First-principles data

clean GaP(110), reaction Si (adatom) + Ga (top layer) → Si (top layer) + Ga (adatom) (an adatom's exchange into the top layer), 1.25 nm² cell
functional: rev-vdW-DF2//r²SCAN+rVV10
remark: not checked against measurements
activation barrier: 0.51 eV
reverse barrier height Eb,rev: 1.59 eV
max(Ej − Ei) over all states i and later states j of the reaction path: 0.55 eV

InGaZnO4 in a low-density amorphous state at 4.75 g/cm³, O atom (bonded to 1 In, 1 Ga and 2 Zn at 1.90 to 2.17 Å), pristine structure from quench run 1
functional: r²SCAN with semicore states
remark: such values missed their lab check; a learned potential made the glass
nuclear quadrupole coupling constant C_Q of ¹⁷O: 2.19 MHz

Si(100)-(2×1), with one H on each dimer atom, band of the antisymmetric Hf-Cl stretch of Cl bonded to Hf (2 modes per cell) at the reacting site after the step Si-H* + HfCl4 → Si-HfCl3* + HCl, 1.2 nm² cell
functional: rev-vdW-DF2
remark: the product may have lower forms
intensity-weighted mean harmonic frequency: 386 cm-1

2H-molybdenum disulfide, substitutional iodine on the sulfur site
functional: HSE
remark: a charge may not be stable; this method missed its lab check
ε(1-/0) − Ev: 1.39 eV
Ec − ε(1-/0): 0.05 eV

COH* → OH* + C* on Rh(111)
functional: RPBE//rev-vdW-DF2
activation energy from the adsorbed reactant: 1.79 eV

reaction Ir(acac)3* → Ir(acac)2* + acac* on Al/Ir-terminated IrAl(110), acac: acetylacetonate
functional: harmonic transition-state theory on RPBE//rev-vdW-DF2
remark: DFT didn't follow the whole path
log10 of the reverse rate coefficient in s⁻¹ per surface site at 300 °C, for unit coverages of the reacting species: -1.7
log10 of the reaction probability per incident gas molecule at 300 °C: -29.6

the gas-phase dissociative ionization e⁻ + GeCl(OH)3 → GeCl(OH)2⁺ + OH + 2 e⁻
functional: ωB97M-V//ωB97X-D3(BJ)
remark: not checked against measurements
thermochemical reaction threshold ΔE(0 K): 12.28 eV

AlN(0001), with NH2 on three in four of the top Al atoms and NH3 on the rest, MoO2Cl2 adsorbed, 1.00 nm² cell
functional: transition-state theory on ωB97M-V//r²SCAN+rVV10
remark: not checked against measurements; includes a surface proton's move; the polar slab has an unscreened field
log10 of the rate constant for non-dissociative desorption in s⁻¹ at 150 °C: 12.3

reaction of adsorbed RuCl4 with adsorbed Si(CH3)3 to form adsorbed RuCl3 and SiCl(CH3)3 on Ru(0001)
functional: RPBE//rev-vdW-DF2
remark: this method puts whole depositions too far uphill
surface reaction energy ΔE, each adsorbate in its own cell: 0.41 eV

bare monoclinic HfO2(-111), reaction Hf(NEtMe)4 → Hf(NEtMe)3* + NEtMe* (dissociative adsorption), 1.31 nm² cell
functional: HSE06-D3(BJ)//r²SCAN+rVV10
remark: not checked against measurements
energy of the product relative to the separated reactants: -3.73 eV
reaction energy at the most stable site found, from separated reactants to product: -4.50 eV

low-cristobalite SiO2 (101) facet terminated by single silanols at 4.9/nm², C atom (in C4H12NO3Si; bonded to 3 H and N) of the adsorbed product of the step O-SiMe2(NMe2)* + O3 → O-SiMe2(NMeCH2-OOOH)* (earlier: SiMe2(NMe2)2 binds at O-H and loses NMe2 as HNMe2), adsorption density 0.61 nm⁻²
functional: r²SCAN+rVV10
remark: the product may have lower forms
C–H bond length: 1.09 Å
C–N bond length: 1.48 Å
height along the surface normal, measured from the adsorbate-free slab's topmost heavy atom: 1.7 Å

rocksalt magnesium oxide, phosphorus interstitial, at the energy minimum of the migration path
functional: GGA-PBEsol
remark: not checked against measurements
lowest principal value of the elastic dipole tensor for q = -1, EF = E_VBM (positive = expansive): 31.4 eV
P2 (principal elastic dipole components ordered P1 ≤ P2 ≤ P3, positive = expansive), q = -1, EF = E_VBM: 36.5 eV
largest elastic dipole eigenvalue at charge -1, Fermi energy at the valence-band maximum (positive if the lattice expands): 36.5 eV

O vacancy capturing one H in amorphous In-Zn-O (In:Zn = 1:2), charge state 0, H bonded to Zn (1.65 Å) and In (1.85 Å), closest O 2.57 Å away from H
functional: r²SCAN
remark: a learned potential made the glass
Bader charge of H: -0.42 e

perovskite SrHfO3 with 1 Hf replaced by Ta and 1 O by N in a supercell of 8 formula units, stress-free P1 structure, lowest-energy arrangement identified
functional: HSE06 on r²SCAN+rVV10 geometries
remark: not checked against measurements
calculated electronic band gap: 4.61 eV

amorphous indium-gallium oxide (1:5 In:Ga), O atom (bonded to 2 In and 1 Ga at 1.84 to 2.11 Å), pristine structure from quench run 1
functional: HSE06 on r²SCAN geometries
remark: such values missed their lab check; a learned potential made the glass
nuclear quadrupole coupling constant C_Q of ¹⁷O: 5.97 MHz

clean W(110) surface, reaction HfCp(NMe2)3 → C11H22HfN3* + H* (by C-H scission; HfCp(NMe2)3 = (cyclopentadienyl)tris(dimethylamido)hafnium) at a full inhibitor layer of pyrrole (bound by pyrrole → C4H4N* + ½ H2; 4.7 per nm²), less one molecule per cell,, surface cell area 1.48 nm²
functional: optB88-vdW//r²SCAN+rVV10
remark: not checked against measurements; a product has no bond to the surface, and might desorb
ΔE, separated reactants → adsorbed products: -0.52 eV

adsorbed layer of NH2 on Si-terminated CoSi2(111), supercell area of 1.12 nm²
functional: RPBE//rev-vdW-DF2
remark: not checked against measurements
adlayer formation energy per adsorbate at 0.9/nm², with gaseous NH3 and H2 as reference states: -0.41 eV
adlayer formation energy per adsorbate at 3.6/nm², with gaseous NH3 and H2 as reference states: -0.28 eV
adlayer formation energy per adsorbate at 5.4/nm², with gaseous NH3 and H2 as reference states: -0.23 eV
adlayer formation energy per adsorbate at 8.1/nm², with gaseous NH3 and H2 as reference states: -0.20 eV

transition state of the gas-phase protolysis Ni(CH2CHCH2)Cp + HCOOH → Ni(HCOO)Cp + CH3CHCH2, on the singlet surface
functional: ωB97X-D3(BJ)
remark: spin-contaminated
absolute frequency of the imaginary mode: 1195 cm-1
sum of Hirshfeld charges on the atoms of the first reactant: 0.04 e
magnitude of the net spin population on the first reactant's atoms: 0.03

C2F5⁻ formation by electron attachment to gas-phase C2F6 with loss of a neutral fluorine atom, parent molecule: hexafluoroethane
functional: CCSD(T)//ωB97X-D3(BJ)
remark: not checked against measurements
thermochemical reaction threshold ΔE(0 K): 3.46 eV

gaseous C7H9 (SMILES CC1=CC=[C]CC1)
functional: ωB97M-V//ωB97X-D3(BJ)
remark: not checked against measurements
adiabatic electron affinity EA_ad: 0.95 eV

B2 PdCu in No. 221, structure optimized with r2SCAN
functional: HSE
Fermi velocity averaged over the Fermi surface: 11.2 ×10⁵ m/s

bond scission in adsorbed CH3CH2CH2 yielding CH3CH2CH* + H* on the Ni/Si termination of NiSi(010) (Miller indices for b < a < c)
functional: harmonic transition-state theory on rev-vdW-DF2
remark: this method missed its lab check on barriers
base-10 logarithm of the forward reaction rate constant in s⁻¹ at 200 °C: 0.9
base-10 logarithm of the forward reaction rate constant in s⁻¹ at 300 °C: 3.1
base-10 logarithm of the forward reaction rate constant in s⁻¹ at 400 °C: 4.6
log10 of the reverse rate coefficient in s⁻¹ per surface site at 300 °C, for unit coverages of the reacting species: 1.6

anatase-structured TiO2, (100) thin film, +3% in-plane biaxial strain, Imma symmetry
functional: r²SCAN+rVV10
remark: not checked against measurements
strain energy E_strain relative to the zero-stress cell: 53.4 meV per formula unit
in-plane stress (σxx + σyy)/2 (tensile positive): 7.8 GPa

amorphous In-Ga-Zn oxide (In:Ga:Zn = 1:1:4), O atom (bonded to 4 Zn; 2.66 Å from the defect) at interstitial H (charge -1; as H on metal; nearest metals Zn at 1.7 Å, Zn at 1.8 Å, Zn at 2.2 Å, Zn at 2.7 Å and Zn at 2.9 Å)
functional: HSE06 on r²SCAN geometries
remark: such values missed their lab check; a learned potential made the glass; usually not the lowest form at this charge
nuclear quadrupole coupling constant C_Q of ¹⁷O: 0.63 MHz